formula & symmetry & method & calculated VBM–CBM gap [eV] \\
\hline
Ti₄Tl₂O₉ & No. 12 & DFT-HSE06 & 4.07 \\
PtCu₈Ag₄P₃S₁₆ & No. 1 & DFT-HSE06 & 0.44 \\
Nb₄BaO₁₁ & No. 182 & DFT-HSE06 & 4.14 \\
spiroffite (Mn₂Te₃O₈) & - & r2SCAN+U & 2.85 \\
vanadyl arsenate (VO(AsO₄)) & No. 14 & DFT-HSE06 & 3.99 \\
TiTe5 & P2/m & r2SCAN+rVV10 & 0.00 \\
Cd5Ga2Se8 & I-4m2 & DFT-HSE06 & 1.78 \\